Q: What does DFT (PBE) give for the (100) face of ordered PtGe0.5Si0.5 in Pmma, #51 (7.5 Å film)?
A: The average nearest-neighbour interatomic distance is 2.479 Å, the slab thickness d between the centres of the outermost atoms is 5.271 Å and the shortest nearest-neighbor distance is 2.472 Å.

Task: estimate the DFT (PBE) result for the (001) surface of HfTiO4 in P21/c (10.4 Å film).
Answer: average nearest-neighbour interatomic distance 1.907 Å, slab thickness d between the centres of the outermost atoms 9.384 Å and shortest nearest-neighbor distance 1.813 Å

Task: estimate the DFT (PBEsol) result for the (100) face of MgGeO3 (magnesium metagermanate) in C2/m, #12 (10.7 Å film).
Answer: average nearest-neighbour interatomic distance 1.866 Å, slab thickness d between the centres of the outermost atoms 9.469 Å and shortest nearest-neighbor distance 1.744 Å

Task: estimate the DFT (PBE) result for a thin (001)-oriented layer of MoGe2 (molybdenum digermanide) (about 12 Å thick, with Si for the outermost Ge).
Answer: average nearest-neighbour interatomic distance 2.608 Å, height difference Δz between the highest and lowest atoms 10.61 Å and nearest-neighbour distance from a substitution site to the rest of the slab 2.527 Å

Q: What does DFT (PBE) give for the (11-20) face of HfNbC2 in R-3m, #166 (6.4 Å film)?
A: The average nearest-neighbour interatomic distance is 2.114 Å, the slab thickness d between the centres of the outermost atoms is 4.734 Å and the shortest nearest-neighbor distance is 2.057 Å.

Q: What does DFT (PBEsol) give for the (010) face of Ge2BiSbTe5 in Cm, #8 (6.1 Å film)?
A: The average nearest-neighbour interatomic distance is 2.762 Å, the slab thickness d between the centres of the outermost atoms is 3.631 Å and the shortest nearest-neighbor distance is 2.678 Å.

Task: estimate the DFT (PBE) result for the (110) surface of LiGaS2 in I-42d (8.0 Å film).
Answer: average nearest-neighbour interatomic distance 2.293 Å, slab thickness d between the centres of the outermost atoms 6.589 Å and shortest nearest-neighbor distance 2.170 Å

Task: estimate the DFT (PBE) result for the (0001) face of Ru (ruthenium metal) (10.7 Å film).
Answer: average nearest-neighbour interatomic distance 2.612 Å, slab thickness d between the centres of the outermost atoms 8.455 Å and shortest nearest-neighbor distance 2.597 Å

Task: estimate the rev-vdW-DF2 result for a thin (11-20)-oriented layer of GeTe (germanium monotelluride) (about 8 Å thick, with Cd for the outermost Ge).
Answer: average nearest-neighbour interatomic distance 2.797 Å, height difference Δz between the highest and lowest atoms 7.049 Å and nearest-neighbour distance from a substitution site to the rest of the slab 2.802 Å

Q: What does DFT (PBEsol) give for the (110) surface of ZrTi2N2O in I4mm (6.6 Å film)?
A: The average nearest-neighbour interatomic distance is 2.068 Å, the slab thickness d between the centres of the outermost atoms is 4.676 Å and the shortest nearest-neighbor distance is 1.957 Å.

Q: What does r2SCAN meta-GGA give for a freestanding sheet of ordered CdBr1.5Cl0.5?
A: The average nearest-neighbour interatomic distance is 2.742 Å, the height difference Δz between the highest and lowest atoms is 3.174 Å, the cell parameter a is 7.939 Å and the average distance from Br to its 3 nearest neighbors is 2.788 Å.

Q: What does DFT (PBEsol) give for the (100) face of Fe5Ni2 in C2/m, #12 (4.1 Å film)?
A: The average nearest-neighbour interatomic distance is 2.366 Å, the slab thickness d between the centres of the outermost atoms is 3.041 Å and the shortest nearest-neighbor distance is 2.303 Å.

Q: What does DFT (PBEsol) give for the (110) face of ordered Mg0.5Cd0.25Zn0.25O in P4mm, #99 (4.4 Å film)?
A: The average nearest-neighbour interatomic distance is 2.098 Å, the slab thickness d between the centres of the outermost atoms is 2.470 Å and the shortest nearest-neighbor distance is 2.054 Å.

Task: estimate the rVV10 result for a sheet of 3R-MoTe2 in R3m (3 layers).
Answer: average nearest-neighbour interatomic distance 2.764 Å, height difference Δz between the highest and lowest atoms 17.89 Å and average interlayer distance d 7.124 Å

Task: estimate the DFT (PBE) result for a (001) film of MnB (about 8 Å thick, with Co for the outermost Mn).
Answer: average nearest-neighbour interatomic distance 1.918 Å, height difference Δz between the highest and lowest atoms 6.883 Å and nearest-neighbour distance from a substitution site to the rest of the slab 2.027 Å

Q: What does DFT (PBEsol) give for a thin (11-20)-oriented layer of HfSiC2 (about 10 Å thick (on the ordered crystal's own axes), with V for the outermost Hf)?
A: The average nearest-neighbour interatomic distance is 1.912 Å, the height difference Δz between the highest and lowest atoms is 8.168 Å and the nearest-neighbour distance from a substitution site to the rest of the slab is 1.873 Å.